| compound | system | theory | remark | thermodynamic threshold (T = 0 K) [eV] |
|---|---|---|---|---|
| gas-phase ion-pair formation e⁻ + Ga(acac) → Ga⁺ + acac⁻ + e⁻ | acac: acetylacetonato | ωB97M-V//ωB97X-D3(BJ) | not checked against measurements | 7.49 |